Computed values

HfZrTi2Te8 (space group P2/m), 2 + 2 superlattice / r²SCAN+D3(BJ) / volume: 28.7 Å³ per atom
Al2SeSBr2 (space group Pm, monoclinic) / CAM-B3LYP / median energy of the optical transitions: 11.48 eV
SiGe3C (space group Imm2, orthorhombic) / rSCAN / density of states within about 0.4 eV of the Fermi level: 0.040 states/eV per atom
ordered Cs0.5Na0.5ZnP (space group P4mm, tetragonal) / PET-OMat-S (machine-learned potential) / energy of formation: -0.39 eV per atom
Rh4Ni (space group I4/mmm, tetragonal) / DFT (PBEsol) / energy of formation: 0.02 eV per atom
CaMg2InO (space group P4/mmm) / r2SCAN meta-GGA / energy of formation: -1.22 eV per atom
Pd2Ga3 (space group P-3m1, trigonal) / PET-OMat-S (machine-learned potential) / energy of formation: -0.52 eV per atom
Zr4MnFe3 (space group P4/mmm, tetragonal) / HSE06 hybrid DFT / calculated band gap: 0.00 eV